Pb2AcLiSe4 (I4/mmm, tetragonal) was studied in r2SCAN meta-GGA, where its directionally averaged hole effective mass (harmonic mean) equals 0.149 m_e.
Within MS-PBEl, PtRh (Pm-3m, cubic) is found to have a volume of 14.6 Å³/atom.
Within GGA-PBEsol, AgAu5 (P-6m2, hexagonal) is found to have a volume of 16.9 Å³/atom.
Within PBEsol+DMFT, D022 Pt3V (I4/mmm, tetragonal) (uniaxial strain ∥ [110]: -0.75%) is found to have a largest long-lived d-shell local moment in the paramagnetic state of 0.649 Bohr magnetons, a largest instantaneous d-electron local moment of 1.976 Bohr magnetons and a quasiparticle mass enhancement of 1.406.
AgAuCa (Imma, orthorhombic) (in the unit cell of CaRhAg) was studied in HSE06 hybrid DFT, where its calculated band-gap energy equals 0.00 eV.
Within r2SCAN+rVV10, ordered P2Se0.75S0.25 (Cm, monoclinic) is found to have a formation energy per atom of -0.04 eV/atom.
TiPt2S3Se3 (Cm) (on the lattice of HfPt2S3Se3) was studied in HISS+SOC, where its calculated band-gap energy equals 1.43 eV.
AlIr3V2 (P4/mmm, tetragonal) was studied in r2SCAN meta-GGA, where its lattice parameter along the a axis equals 2.799 Å, its c-axis lattice parameter equals 10.41 Å, its ρ equals 14.36 g/cc and its mean nearest-neighbour distance equals 2.620 Å.
AlMnF5 (Immm, orthorhombic) (+2.4% biaxial (100) strain at constant perpendicular cell length) was studied in DD-r2SCANH, where its calculated band-gap energy equals 9.75 eV.
BeB2C2 (Pnnm, orthorhombic) was studied in OFR2, where its calculated band-gap energy equals 1.34 eV.
Within AM05, Ir7Fe (Fm-3m, cubic) (at a pressure of 20 GPa) (remark: not the ground state) is found to have a volume of 12.9 Å³/atom.
Within DD-r2SCANH, Na2RbBN2 (I4/mmm, tetragonal) (in the unit cell of KNa2BN2) is found to have a calculated Eg (direct) of 5.279 eV.
ordered Sn0.5Ge2.5N4 (Pm, monoclinic) was studied in HSE06 hybrid DFT, where its GH equals 74.76 GPa, its E_Hill equals 197.2 GPa, its largest normal-mode wavenumber at the simulation cell's Brillouin-zone center equals 964.4 cm^-1, its Hill-averaged Poisson ratio equals 0.319, its empirical Vickers hardness estimate equals 11.29 GPa and its longitudinal sound velocity vl (polycrystalline) equals 7.191 km s⁻¹.
Al3MgBa (I-4m2, tetragonal) was studied in HSE06 hybrid DFT, where its lowest zone-center optical phonon frequency (negative if imaginary) equals 110.8 cm^-1.
Within r2SCAN meta-GGA, LaAlS2 (Pmn21) (remark: doubtful) is found to have a directionally averaged hole effective mass (harmonic mean) of 0.690 m_e.
Within MS0, InAl2P3 (Immm) (on the lattice of GaAl2P3) is found to have a density of states N(E) averaged over approximately EF ± 0.2 eV of 0.341 states/eV per atom.
Au2TaMg (Pmmm, orthorhombic) was studied in GGA-PBEsol (remark: without LO-TO splitting), where its highest phonon wavenumber at q = 0 (without LO–TO splitting) equals 241 cm^-1.
Within rVV10, ordered ZrS0.5Se1.5 (C2/m, monoclinic) is found to have a ρ of 4.914 g/cc, a mean nearest-neighbour distance of 2.661 Å, a lattice parameter along the a axis of 13.87 Å, a lattice parameter b of 3.792 Å, a c-axis lattice parameter of 13.12 Å and an angle between the a and c axes of the conventional cell of 117.9 °.
Within DFT-LDA, SnBiO2Cl (I4mm) is found to have a calculated band-gap energy of 1.51 eV.
RhBaSiO6 (P312, trigonal) was studied in HSE06 hybrid DFT, where its formation energy per atom equals -1.75 eV/atom.
Within r2SCAN+SOC, PtMg2Si2 (P4/mbm, tetragonal) is found to have a volume of 16.7 Å³/atom.
ilmenite-type ZnSiO3 was studied in GW (G₀W₀@r2SCAN), where its calculated Eg (direct) equals 6.763 eV.
Within r2SCAN+SOC, SnInAgHf (Pmmm, orthorhombic) is found to have a volume of 20.7 Å³/atom.
Within GGA-PBEsol, CoFeSb (P4/nmm) is found to have an elastic stiffness constant C13 of 93.44 GPa, an elastic stiffness constant C33 of 238.2 GPa, an elastic stiffness constant C44 of 61.93 GPa, a Hill-averaged Poisson ratio of 0.296, a longitudinal sound velocity vl (polycrystalline) of 4.426 km s⁻¹ and a shear sound speed (polycrystalline) of 2.384 km s⁻¹.
Ni3Li (Pm-3m, cubic) was studied in HSE06 hybrid DFT, where its calculated band-gap energy equals 0.00 eV.
LuGeNO2 (Imma) was studied in HSE06+BSE, where its refractive index n at 589 nm with electron-hole interaction equals 2.385.
Within HSE06+D3(BJ), BiIn2SbTe6 (Cm) (+6.75% shear strain between [100] and [010]) is found to have a calculated band-gap energy of 0.00 eV.
Within HSE06 hybrid DFT, Mo5Nb3 (Fmmm, orthorhombic) is found to have a formation energy per atom of -0.10 eV/atom.
orthorhombic Bi2S3 (+2.4% [010]/[100] shear strain) was studied in TPSS, where its calculated band-gap energy equals 1.53 eV. As measured, unstrained Bi2S3 (orthorhombic, Pnma) has a band gap of 1.3 eV.
AgAu3Ti2 (P4mm, tetragonal) (in the unit cell of Sc2Au3Ag) was studied in PBEsol+DMFT, where its calculated band-gap energy equals 0.00 eV.
Within r2SCAN0, SnPb7Te8 (Fm-3m, cubic) is found to have a calculated Eg (direct) of 1.498 eV.
Within HSE06 hybrid DFT, LiY2Sb4 (P-4m2, tetragonal) is found to have a calculated band-gap energy of 0.00 eV.